DFT results

r2SCAN meta-GGA predicts that sulfur replacing oxygen neighboring titanium replacing hafnium in monoclinic HfO$_2$ (space group P2$_1$/c) (defect charge 0, O site with CN = 4, host d(O–Hf) = 2.14–2.25 Å) (remark: such values missed their lab check, which had only other elements; the frozen core may make Hf's shifts 10 to 20% too large) has an initial-state Hf 4f binding-energy shift from the perfect crystal (one atom 3.0 Å from the defect's centre) of -0.11 eV, an initial-state Hf 4f binding-energy shift from the perfect crystal (one atom 3.2 Å from the defect's centre) of -0.25 eV, an initial-state Hf 4f binding-energy shift from the perfect crystal (one atom 3.4 Å from the defect's centre) of -0.15 eV and an initial-state Hf 4f binding-energy shift from the perfect crystal (one atom 3.6 Å from the defect's centre) of 0.17 eV.